DFT-PBEsol run on SnCd3SeTe3 in Amm2 finished: heat of formation = -0.29 eV/atom
MACE-MPA-0 (machine-learned potential) run on Pb2LaTaO6 in R-3 finished: heat of formation = -2.49 eV/atom
DFT-PBEsol run on Co6NiGe4 in P3m1 finished: heat of formation = -0.18 eV/atom
vdW-DF2 run on CCl2OS in P2_1/c finished: heat of formation = -0.60 eV/atom
DFT-r2SCAN run on PtIr2Si2 in P-3m1 finished: heat of formation = -0.61 eV/atom
r2SCAN+D3(BJ) run on TaNbPtS6 in Cm finished: heat of formation = -0.93 eV/atom
PET-OMat-S (machine-learned potential) run on Cr3NiAl4 in P4/mmm finished: heat of formation = -0.17 eV/atom
DFT (LDA) run on ordered Ga0.2Al0.8N in I4/m (remark: doubtful: it includes the strain energy of another functional's geometry) finished: heat of formation = -1.32 eV/atom